Simulation summary

niobium nitride (NbN) (space group #187), hydrogen trapped by the niobium vacancy, H coordination: 2 Nb + 4 N by r2SCAN -> shortest H-Nb interatomic distance 1.83 Å, shortest H-N interatomic distance 2.26 Å, distance from H to the nearest ideal Nb lattice site (vacant) 1.48 Å